DFT results

At the r2SCAN+U+rVV10 level, yttrium bismuth nickel oxide (Y2BiNiO6) (space group P21) shows a maximum local moment m_max of 1.68 Bohr magnetons, a saturation magnetization of 0.00 T and an energy advantage of parallel spin alignment over the best alternative arrangement of -2 meV per magnetic atom.
At the r2SCAN+rVV10 level, Al2CuSbO6 (space group Pna21) shows a density of 5.34 g/cm^3, a formation energy with respect to competing phases of 169 meV atom⁻¹ and a cohesion energy of 5.34 eV per atom.
At the r²SCAN level, Ca12La3SmO14 (space group P4mm) shows a volume of 15.7 Å³/atom.
At the r²SCAN level, the (110) surface of Y2NF3 (space group P42/mcm) shows a surface formation energy of 0.95 J/m2.
According to HSE, WTa2Al3La4K2O18 (space group P-3) has a theoretical min. direct gap of 1.76 eV, a density of 7.20 g/cm^3 and a formation energy with respect to competing phases of 74 meV atom⁻¹.
At the r2SCAN+U level, strontium copper palladium oxide (SrCu2PdO4) (space group Ama2) shows a theoretical energy band gap of 0.75 eV.
At the r²SCAN level, Mn8Si (space group R-3) shows a density of 6.01 g/cm^3, a formation energy with respect to competing phases of 76 meV atom⁻¹, a cohesion energy of 3.44 eV per atom and an electronic DOS g(EF) of 0.65 per eV per atom.
According to PBEsol+DMFT at 600 K with a fixed double counting, the La-Co compound La2Co3 (space group Cmce) (double counting: fixed, bands: pbesol, kelvin: 600) has a share of the density of states projected onto magnetic ions at the poorer gap edge in dynamical mean-field theory (0 if there is no gap or a wide band sets it) of 0.00 %.
According to AFQMC on cohesion (with the RPA's size correction), MoB2O6 (space group C2) has an AFQMC cohesive energy of 6.12 eV per atom and a proportion of the cohesion energy arising from correlation effects of 40 %.
According to r2SCAN+rVV10, ruthenium iridium oxide (RuIrO5) (space group Cmc21) has an E_f of -0.87 eV per atom.
At the r2SCAN+rVV10 level, Mn2GeTaSe6 (space group Pm) shows a density of 6.19 g/cm^3, a formation energy with respect to competing phases of 35 meV atom⁻¹, a cohesion energy of 4.26 eV per atom and an electronic DOS g(EF) of 0.13 per eV per atom.
At the r²SCAN level, WNF (space group P21/c) shows an E_f of -1.45 eV per atom.